compound  method  calculated direct gap Eg,dir [eV]  lab value
27H-silicon carbide  HSE06  4.077  SiC (3C, F-43m): smallest direct gap 6.0 eV (298 K)